Formula; Case; Method; Remark; Quadrupole coupling C_Q of ¹⁷O [MHz]
a-InGaZnO4 (cooling rate 270 K/ps); "O atom (bonded to 1 In, 1 Ga and 1 Zn; 2.50 Å from the defect) at interstitial H (charge -1; as H on metal; nearest metals Ga at 1.7 Å, In at 2.3 Å, Ga at 2.5 Å, Ga at 2.6 Å and Zn at 3.1 Å)"; HSE06 on r²SCAN geometries; "such values missed their lab check; a learned potential made the glass; usually not the lowest form at this charge"; 5.80